Computed values

Task: estimate the TPSS result for a (11-20)-oriented surface of LiBiO$_3$ [R-3c, No. 167] (5.5 Å thin film) (remark: doubtful: it includes the strain energy of another functional's geometry).
Answer: specific surface energy 1.0 J/m2

Task: estimate the PBE result for a (11-20)-oriented surface of ordered Hf$_{0.5}$Zr$_{0.5}$N [P-6m2, No. 187] (9.4 Å thin film).
Answer: E$_{vac}$ − E$_F$ 3.8 eV

Q: What does PBEsol give for the Cl$_{B}$ defect (site 1 of 2) in NbMoB$_4$ [Pmmm, No. 47] (1/16 substitution)?
A: The a is 3.103 Å, the b-axis length is 3.315 Å, the cell length c is 5.522 Å, the mean distance between the dopant and its 3 nearest neighbours is 2.225 Å and the atomic volume change ΔΩ/Ω$_0$ is 6.799 %.

Q: What does EAM (force field) give for the (110) surface of L10 AuCu [P4/mmm] (10.1 Å film)?
A: The specific surface energy is 1.4 J/m2.